crystal; space group; case; functional; remark; result; experimental value
SnSi4C2Ge3; R3m; -; rev-vdW-DF2; -; "lattice constant a 3.296 Å; lattice constant c 55.07 Å; density 4.549 g/cm³; mean distance to the nearest neighbour 2.153 Å"; -
cubic AlBiO3; -; under 5 GPa; r2SCAN; -; "lattice constant a 3.729 Å; density 9.093 g/cm³; mean distance to the nearest neighbour 2.019 Å; shortest distance from Al to its first shell of neighbours 1.865 Å; longest distance from Al to its first shell of neighbours 1.865 Å; change in volume -2.233 %"; AlBiO3 (perovskite, R3c) at ambient pressure: density = 8.201 g/cm³ (from unit-cell volume)
Hf3Zr2N5; R-3m; -1% (0001) biaxial strain; PBE; -; "lattice constant a 3.190 Å; lattice constant c 39.93 Å; density 11.16 g/cm³; mean distance to the nearest neighbour 2.251 Å; shortest distance from Hf to its first shell of neighbours 2.226 Å; longest distance from Hf to its first shell of neighbours 2.276 Å"; -
InCuO; Cmme; -; PBE; -; "lattice constant a 6.012 Å; lattice constant b 8.350 Å; lattice constant c 4.461 Å; density 5.765 g/cm³; mean distance to the nearest neighbour 2.027 Å"; -
MgZn4O5; I-4m2; -; PBEsol; -; "lattice constant a 3.235 Å; lattice constant c 22.64 Å; density 5.128 g/cm³; mean distance to the nearest neighbour 1.972 Å; shortest distance from O to its first shell of neighbours 1.966 Å; longest distance from O to its first shell of neighbours 1.979 Å"; -
Ba2ZrTiO6; Pmm2; under 6 GPa; PBE; -; "lattice constant a 4.090 Å; lattice constant b 8.087 Å; lattice constant c 4.139 Å; density 6.183 g/cm³; mean distance to the nearest neighbour 2.134 Å; shortest distance from O to its first shell of neighbours 1.830 Å"; -
Sr2TiNbO6; P4/mmm; +1.5% (001) biaxial strain; PBE; -; "lattice constant a 4.067 Å; lattice constant c 7.943 Å; density 5.207 g/cm³; mean distance to the nearest neighbour 2.158 Å; shortest distance from Nb to its first shell of neighbours 1.995 Å; longest distance from Nb to its first shell of neighbours 2.033 Å"; -
CuGaO2; P4mm; -; rev-vdW-DF2; -; "lattice constant a 3.943 Å; lattice constant c 3.251 Å; density 5.430 g/cm³; mean distance to the nearest neighbour 1.996 Å"; CuGaO2 (R-3m): density = 6.034 g/cm³ (X-ray)
Sn3Ge3N8; Pm; +1% (001) biaxial strain; PBEsol; -; "lattice constant a 8.351 Å; lattice constant b 3.274 Å; lattice constant c 8.421 Å; density 5.661 g/cm³; mean distance to the nearest neighbour 1.898 Å; shortest distance from Sn to its first shell of neighbours 1.995 Å"; -
GaAl3O6; R3; +0.75% biaxial strain in the (11-20) plane; PBEsol; -; "lattice constant a 4.854 Å; lattice constant c 13.22 Å; density 4.584 g/cm³; mean distance to the nearest neighbour 1.876 Å; shortest distance from Al to its first shell of neighbours 1.866 Å; longest distance from Al to its first shell of neighbours 2.001 Å"; -
ilmenite CoMnO3; -; -1.6% (0001) biaxial strain; PBEsol; not the ground state; "lattice constant a 4.772 Å; lattice constant c 13.93 Å; density 5.872 g/cm³; mean distance to the nearest neighbour 1.894 Å; shortest distance from Mn to its first shell of neighbours 1.877 Å; longest distance from Mn to its first shell of neighbours 1.924 Å"; unstrained CoMnO3 (ilmenite, R-3): a = 4.933, c = 13.71 Å (298 K)
CdMnSSe; Cm; -; PBEsol; -; "lattice constant a 15.13 Å; lattice constant b 4.122 Å; lattice constant c 7.136 Å; density 4.712 g/cm³; mean distance to the nearest neighbour 2.460 Å; β of the conventional cell 118.1 °"; -
Ba6GeN2Te; P-6m2; -; PBE; -; "lattice constant a 7.624 Å; lattice constant c 6.736 Å; density 5.154 g/cm³; mean distance to the nearest neighbour 2.923 Å; shortest distance from N to its first shell of neighbours 2.693 Å; longest distance from N to its first shell of neighbours 2.712 Å"; -
MoSeS; P-3m1; -; r2SCAN+D3(BJ); -; "lattice constant a 3.233 Å; lattice constant c 25.34 Å; density 5.994 g/cm³; mean distance to the nearest neighbour 2.464 Å; shortest distance from Se to its first shell of neighbours 2.512 Å; longest distance from Se to its first shell of neighbours 2.513 Å"; -
Ge4SSe2Te; Pm; uniaxially strained by +1% along [100]; rev-vdW-DF2; -; "lattice constant a 4.508 Å; lattice constant b 3.904 Å; lattice constant c 11.07 Å; density 5.183 g/cm³; mean distance to the nearest neighbour 2.557 Å; shortest distance from S to its first shell of neighbours 2.411 Å"; -
Ti2TaMoSi4; Pmm2; -0.75% (001) biaxial strain; PBE; -; "lattice constant a 3.009 Å; lattice constant b 8.073 Å; lattice constant c 4.950 Å; density 6.697 g/cm³; mean distance to the nearest neighbour 2.609 Å; shortest distance from Ta to its first shell of neighbours 2.664 Å"; -
Ga4Al2N5P; P3m1; -; PBE; -; "lattice constant a 3.282 Å; lattice constant c 16.26 Å; density 4.749 g/cm³; mean distance to the nearest neighbour 1.977 Å; shortest distance from P to its first shell of neighbours 2.222 Å; longest distance from P to its first shell of neighbours 2.387 Å"; -
ZnAl2ZrN4; Pm; under 6 GPa; PBEsol; -; "lattice constant a 5.249 Å; lattice constant b 3.246 Å; lattice constant c 5.427 Å; density 4.787 g/cm³; mean distance to the nearest neighbour 1.905 Å; shortest distance from Zn to its first shell of neighbours 1.984 Å"; -
La2FeAlO6; R-3; -0.8% (0001) biaxial strain; PBEsol; -; "lattice constant a 5.320 Å; lattice constant c 13.07 Å; density 7.098 g/cm³; mean distance to the nearest neighbour 2.000 Å; shortest distance from Al to its first shell of neighbours 1.880 Å; longest distance from Al to its first shell of neighbours 1.880 Å"; -
Ge2STe; Cm; uniaxially strained by +2.4% along [100]; PBE; doubtful; lattice constant a 7.711 Å; -
InGaPSb; P3m1; +0.5% (0001) biaxial strain; PBEsol; -; "lattice constant a 4.246 Å; lattice constant c 6.944 Å; density 5.166 g/cm³; mean distance to the nearest neighbour 2.487 Å; shortest distance from Ga to its first shell of neighbours 2.370 Å; longest distance from Ga to its first shell of neighbours 2.625 Å"; -
Hg2Cd2S3Se; P3m1; -; r2SCAN; -; "lattice constant a 4.225 Å; lattice constant c 13.79 Å; density 6.238 g/cm³; mean distance to the nearest neighbour 2.574 Å; shortest distance from S to its first shell of neighbours 2.558 Å; longest distance from S to its first shell of neighbours 2.582 Å"; -
MoO3; Cmcm; uniaxially strained by -2.4% along [001]; rev-vdW-DF2; -; "lattice constant a 3.777 Å; lattice constant b 14.78 Å; lattice constant c 3.658 Å; density 4.682 g/cm³; mean distance to the nearest neighbour 1.797 Å; shortest distance from Mo to its first shell of neighbours 1.679 Å"; unstrained MoO3 (Pnma): density = 4.7 g/cm³ (298 K)
SnGe2Si3N8; Pm; uniaxially strained by -1% along [010]; PBE; -; "lattice constant a 7.871 Å; lattice constant b 3.037 Å; lattice constant c 8.003 Å; density 4.521 g/cm³; mean distance to the nearest neighbour 1.790 Å; shortest distance from Sn to its first shell of neighbours 1.974 Å"; -